RuSi (space group Pm-3m), Ta migration by the interstitial mechanism
functional: DFT-r2SCAN
Bader charge on Ta at the saddle point: 0.85 e
magnetic moment of Ta at the transition state: 0 μ_B
relaxation volume at the saddle point: 35.6 Å³
d_min(Ta-Si) at the TS: 2.27 angstrom
d_min(Ta-Ru) at the TS: 2.29 angstrom

AlTiN2 (space group I41/amd), additional atom of tantalum, an ordered alloy, having taken the site of one Al, which it pushed off
functional: DFT-r2SCAN
Bader charge on Ta: 1.85 e
local magnetic moment on Ta: 0 μ_B
trace of the relaxation volume tensor: 25.2 Å³
minimum Ta-N distance: 2.10 angstrom
minimum Ta-Ti distance: 2.61 angstrom